{"formula": "monoclinic HfO2", "sg": "P21/c", "case": "Ca on Hf's site next to N on O's site, charge -2, spin 1/2, on the O site with 4 Hf at a mean 2.20 Å, about C1 symmetry, nucleus: Ca with 6 O at 2.18 to 2.36 Å and 1 N at 2.48 Å, part of the defect, 2.48 Å from the atom with the most spin", "xc": "r2SCAN on HSE06 geometries", "⁴³Ca nuclear quadrupole coupling constant [MHz]": 1.78, "Voronoi spin population of the atom [electrons]": 0.025}